Computed values

Compound  Space group  System  Method  Remark  Result
Nb3Ni  #223  Ni-site Cu, sublattice concentration 1/8  DFT (PBEsol)  -  near-Fermi-level density of states (DOS, window half-width ≈ 0.4 eV) 1.131 states/eV per atom
bcc niobium  -  substitutional Ba, x_Ba = 12.5%  vdW-DF3-opt1  -  near-Fermi-level density of states (DOS, window half-width ≈ 0.4 eV) 1.243 states/eV per atom
LaRh3Ga2  #191  -  DFT (r2SCAN)  -  near-Fermi-level density of states (DOS, window half-width ≈ 0.4 eV) 0.481 states/eV per atom
MoAl5  #182  Mo-site Mn, x_Mn = 12.5%  r²SCAN+rVV10  -  near-Fermi-level density of states (DOS, window half-width ≈ 0.4 eV) 0.208 states/eV per atom
CaAg5F8  #82  -  hybrid DFT (HSE06)  doubtful: the cells may be in different spin or electronic states, so their differences needn't come from the stated change  near-Fermi-level density of states (DOS, window half-width ≈ 0.4 eV) 0.184 states/eV per atom
Ti2Sn2SSe7  P1  neutral Se vacancy (site 2 of 5), 36-atom cell  mBEEF  -  near-Fermi-level density of states (DOS, window half-width ≈ 0.4 eV) 0.214 states/eV per atom
HfSnS3Te  #8  neutral Sn-on-S antisite defect (site 2 of 6), supercell size: 24 atoms  rVV10  -  near-Fermi-level density of states (DOS, window half-width ≈ 0.4 eV) 0.234 states/eV per atom
Sr2FePtSn6  #38  -  DFT (PBEsol)  -  near-Fermi-level density of states (DOS, window half-width ≈ 0.4 eV) 0.529 states/eV per atom; excess enthalpy over a mechanical mixture of I4mm SrFeSn3 and I4mm SrPtSn3 -6.049 meV atom⁻¹
Ba2Pt5Ga4  #69  -  DFT (r2SCAN)  -  near-Fermi-level density of states (DOS, window half-width ≈ 0.4 eV) 0.371 states/eV per atom
ordered UMo0.5W0.5B4  #38  -  DFT (r2SCAN)  -  near-Fermi-level density of states (DOS, window half-width ≈ 0.4 eV) 0.495 states/eV per atom
Ir3Ni4  #139  neutral Ni-on-Ir antisite defect (next to 4 Ir and 8 Ni), supercell size: 35 atoms  DFT (r2SCAN)  -  near-Fermi-level density of states (DOS, window half-width ≈ 0.4 eV) 1.206 states/eV per atom; spin polarisation in the vicinity of the Fermi level -38.11 %; highest spin magnetic moment among all atomic sites 0.840 μ_B
BaPd4BiP2  #123  -  hybrid DFT (HSE06)  -  near-Fermi-level density of states (DOS, window half-width ≈ 0.4 eV) 0.473 states/eV per atom
ScHfP2  #141  Hf-site Y, sublattice concentration 1/8  hybrid DFT (HSE06)  -  near-Fermi-level density of states (DOS, window half-width ≈ 0.4 eV) 0.250 states/eV per atom
Ti6CoIn2  #189  In-site Sn, sublattice concentration 1/6  SOGGA11  -  near-Fermi-level density of states (DOS, window half-width ≈ 0.4 eV) 1.339 states/eV per atom
LaYPd5Ga2  #123  neutral native Pd interstitial, supercell size: 36 atoms  v2-sregTM  -  near-Fermi-level density of states (DOS, window half-width ≈ 0.4 eV) 0.470 states/eV per atom
Ga3Al2N4P  Cm  Pb substituting for Ga (next to 4 N), 1 in 9  DFT (PBEsol)  -  near-Fermi-level density of states (DOS, window half-width ≈ 0.4 eV) 0.118 states/eV per atom